With PBE+D3(BJ), we obtain for Br at the Se position (BrSe) (next to 3 W) in WMoSe2S2 (space group #156) (1-in-8 replacement) a substitution energy of 1.32 eV.